{"formula": "Pb4Cu4TeSSe4", "sg": "P-1", "case": "(100)-plane biaxial strain: +2.4%", "xc": "MACE-MPA-0 (machine-learned potential)", "E_strain [meV/atom]": 2.862, "mean biaxial stress (tension positive) [GPa]": 0.738}
{"formula": "BaMn2Ge2", "sg": "I4/mmm", "case": "(001)-plane biaxial strain: -2%", "xc": "SevenNet-l3i5 (machine-learned potential)", "E_strain [meV/atom]": 4.981, "mean biaxial stress (tension positive) [GPa]": -1.959}
{"formula": "CdZn2STe2", "sg": "C222", "case": "(001)-plane biaxial strain: +1%", "xc": "MACE-MPA-0 (machine-learned potential)", "E_strain [meV/atom]": 0.933, "mean biaxial stress (tension positive) [GPa]": 0.587}
{"formula": "Ba2Mg2Sb3", "sg": "C2/m", "case": "+1% [001] uniaxial strain, lateral dimensions fixed", "xc": "DFT (PBEsol)", "E_strain [meV/atom]": 0.712, "uniaxial stress σ (positive in tension) [GPa]": 0.713}